Simulation summary

Calculations on amorphous C63B32H5 at 2.732 g/cm³ with r2SCAN+rVV10 (remark: a learned potential made the glass; the glass is under strong stress) yield a cell pressure of 10.7 GPa. With r2SCAN+rVV10, we obtain for Si₀.₇₅Ti₀.₂₅O₂ glass (remark: a learned potential made the glass) a constant-volume specific heat (harmonic approximation, 500 K) of 0.922 J/g·K and a constant-volume specific heat (harmonic approximation, 600 K) of 0.978 J/g·K.